First-principles data

At the DFT-HSE06 level, Cu₂Ga₂STe₃ in P1 shows a unit-cell parameter a of 5.877 Å, a b-axis length of 5.910 Å, a c lattice constant of 7.112 Å, a D_calc of 5.607 g/cm^3 and an average nearest-neighbour interatomic distance of 2.433 Å. According to DFT-PBEsol, FeRh₂Ga in P4/mmm has a D_calc of 10.45 g/cm^3, an average nearest-neighbour interatomic distance of 2.574 Å, a unit-cell parameter a of 2.976 Å, a c lattice constant of 5.942 Å and an average Ga-site bond length (14 nearest neighbors) of 2.745 Å. According to BEEF-vdW, V₃PdN in Pm-3m has a density of states within about 0.2 eV of the Fermi energy of 1.019 states/eV per atom, a G_Hill of 97.39 GPa, a modulus of elasticity (Hill average) of 255.0 GPa, an elastic constant C11 of 372.1 GPa, an elastic constant C12 of 148.1 GPa and an elastic constant C44 of 88.70 GPa. According to DFT-r2SCAN, ScAg₅ in C2/m (+2% (010) biaxial strain) has a volume per atom of 18.0 A^3/atom. According to N12, Ga₂ScAl₃N₄P₂ in Cm has a formation energy of -0.57 eV/atom. According to TM, MgAuSb in F-43m (+2% (001) biaxial strain) has a calculated energy band gap of 0.00 eV. According to DFT-PBEsol, Cr₇Sn in I4/mmm (remark: doubtful) has a compression modulus of 178 GPa. At the AM05 level, AlHf₂NbO₈ in I-4m2 (-2.4% (001) biaxial strain) shows a total energy per atom referenced to zero strain of 17.30 meV per atom and an average of the two in-plane principal stresses (tension taken as positive) of -9.382 GPa. According to SOGGA, CoPd2Pt4 in R3m has a net spin moment of 0.41 μB/atom. At the DFT-r2SCAN level, NiCo2S4 in Fd-3m shows a unit-cell parameter a of 9.294 Å, a D_calc of 5.044 g/cm^3, an average nearest-neighbour interatomic distance of 2.181 Å, a shortest Ni–neighbor distance in the first coordination shell of 2.156 Å and a longest Ni bond length in the first coordination shell of 2.156 Å. Experiment gives it a = 9.392 Å (spinel). According to HSE12s+SOC, Sc₆Se₅ in C2/m has a density of states within about 0.4 eV of the Fermi energy of 0.498 states/eV per atom. At the DFT-r2SCAN level, Cd3Sn2SeTe4 in R3m shows a volume per atom of 28.6 A^3/atom.